DFT results

PbSnS2 [C2/m], (010) slab, 8.2 Å film
functional: hybrid DFT (HSE06)
remark: doubtful: the cells may differ in a second way, such as a distortion that only some of them made, so their differences needn't come from the stated change
electron affinity: 3.19 eV